DFT results

When Y$_2$ZnAl intermetallic (Immm) is calculated with PBEsol, the DOS near E$_F$ (about ±0.4 eV) is 0.651 states/eV per atom.
We ran LDA on HfSc$_3$Ir$_2$ intermetallic (Fmm2) (at the lattice parameters of HfSc$_3$Co$_2$) and found that its DOS near E$_F$ (about ±0.2 eV) is 1.088 states/eV per atom.
We ran PBEsol on Si$_6$C$_3$Sn$_2$Ge (Fmm2) and found that its ΔE$_f$ is 0.38 eV per atom.
When KNaMg2Si4O10F2 (C2/m) (-3% uniaxial strain along [100]) is calculated with HSE06, the calculated E$_g$ (direct) is 7.281 eV.
We ran PBEsol on LiSrP (R-3m) and found that its hole eff. mass (directional harmonic avg.) is 0.704 m_e, its Hill-averaged shear modulus G$_H$ is 15.64 GPa, its modulus of elasticity (Hill average) is 41.17 GPa, its c$_{11}$ is 67.66 GPa and its c$_{12}$ is 18.92 GPa.
When PdMn8 (I4/mmm) is calculated with PBEsol, the DOS near E$_F$ (about ±0.2 eV) is 1.270 states/eV per atom, the Hill-averaged shear modulus G$_H$ is 140.4 GPa, the modulus of elasticity (Hill average) is 361.6 GPa, the c$_{11}$ is 491.9 GPa, the c$_{12}$ is 128.3 GPa and the c$_{13}$ is 226.4 GPa.
When the copper indium antimonide Cu$_3$InSb (P-6m2) is calculated with HSE06, the calculated E$_g$ is 0.00 eV.
We ran optB88-vdW on MgZn$_2$SSe$_2$ (Immm) (remark: doubtful: it includes the strain energy of another functional's geometry) and found that its ΔE$_f$ is -0.81 eV per atom.